Simulation summary

A Fe atom occupying a Ga lattice site complexed with an O atom occupying a N lattice site in wurtzite gallium nitride (charge 0, spin 2, about Cs symmetry, nucleus: O with 3 Ga at 1.96 to 1.98 Å and 1 Fe at 2.20 Å, part of the defect, 2.2 Å from the atom with the most spin) was studied in HSE06, where its PAW-sphere p spin population of the atom equals 0.025 electrons.
A N atom occupying an O lattice site complexed with a Sn atom occupying a Hf lattice site in monoclinic hafnia (P2_1/c) (charge 0, spin 1/2, on the O site with 3 Hf at a mean 2.08 Å, about C1 symmetry, nucleus: O with 3 Hf at 2.03 to 2.14 Å, 2.87 Å from the atom with the most spin) was studied in HSE06 (remark: this charge is never the stable one), where its PAW-sphere p spin population of the atom equals 0.021 electrons.
A Mg atom occupying a Ga lattice site complexed with a Mg atom occupying a Ga lattice site in β-gallium(III) oxide (charge +1, spin 3/2, on the Ga site with 6 O at a mean 2.00 Å and the Ga site with 6 O at a mean 2.00 Å, about C1 symmetry, nucleus: O with 2 Ga at 1.91 to 2.12 Å and 1 Mg at 2.15 Å, with the most spin) was studied in HSE06, where its PAW-sphere p spin population of the atom equals 0.701 electrons.
Within HSE06, Co on Ge's site in rutile GeO2 (P42/mnm) (charge -2, spin 3/2, about D2h symmetry, nucleus: O with 3 Ge at 1.86 to 1.90 Å, 4.38 Å from the atom with the most spin, mean of 2 alike) is found to have a PAW-sphere p spin population of the atom of 0.001 electrons.
Within HSE06, a Zr atom occupying an Y lattice site complexed with an Y vacancy in cubic yttria (charge -1, spin 1/2, on the Y site with 6 O at a mean 2.28 Å and the Y site with 6 O at a mean 2.28 Å, about C1 symmetry, nucleus: O with 3 Y at 2.28 to 2.40 Å, with the most spin) (remark: this charge is never the stable one) is found to have a PAW-sphere p spin population of the atom of 0.686 electrons.
A C atom occupying an O lattice site complexed with a Ge atom occupying an Al lattice site in α-aluminum oxide (charge +1, spin 1, about C1 symmetry, nucleus: O with 4 Al at 1.86 to 2.00 Å, 2.68 Å from the atom with the most spin) was studied in HSE06, where its PAW-sphere p spin population of the atom equals 0.033 electrons.
An Ir atom occupying a Ti lattice site in antiferrodistortive STO (charge 0, spin 1/2, about C1 symmetry, nucleus: O with 1 Ir at 1.96 Å, 1 Ti at 1.99 Å and 2 Sr at 2.67 Å, 1.96 Å from the atom with the most spin) was studied in HSE06 (remark: some of the distortion may be the host's own), where its PAW-sphere p spin population of the atom equals 0.062 electrons.
A Sc atom occupying a Zr lattice site in m-zirconium dioxide (charge +1, spin 1, about C1 symmetry, nucleus: O with 1 Sc at 2.16 Å and 2 Zr at 2.19 to 2.26 Å, with the most spin) was studied in HSE06 (remark: a lower, rearranged state exists), where its PAW-sphere p spin population of the atom equals 0.668 electrons.
Within HSE06, a Zr atom occupying a Si lattice site complexed with a Na interstitial defect in α-quartz silica (P3_221) (charge 0, spin 1/2, about C1 symmetry, nucleus: O with 2 Si at 1.62 Å, 3.03 Å from the atom with the most spin) (remark: this charge is never the stable one) is found to have a PAW-sphere p spin population of the atom of 0.002 electrons.
A Se atom occupying a N lattice site in w-aluminum nitride (charge 0, spin 1/2, about Cs symmetry, nucleus: N with 4 Al at 1.85 to 1.90 Å, 3.25 Å from the atom with the most spin) was studied in HSE06, where its PAW-sphere p spin population of the atom equals 0.026 electrons.
A Ti atom occupying an In lattice site complexed with a Zn atom occupying an In lattice site in bixbyite indium(III) oxide (Ia-3) (charge +1, spin 1/2, on the In site with 6 O at a mean 2.19 Å and the In site with 6 O at a mean 2.19 Å, about C1 symmetry, nucleus: O with 4 In at 2.15 to 2.29 Å, 2.66 Å from the atom with the most spin) was studied in HSE06 (remark: a lower, rearranged state exists), where its PAW-sphere p spin population of the atom equals 0.082 electrons.
Within HSE06, a Mn atom occupying a B lattice site in zinc-blende boron nitride (charge -1, spin 5/2, about Td symmetry, nucleus: N with 3 B at 1.50 Å and 1 Mn at 1.86 Å, 1.86 Å from the atom with the most spin, mean of 4 alike) is found to have a PAW-sphere p spin population of the atom of 0.032 electrons.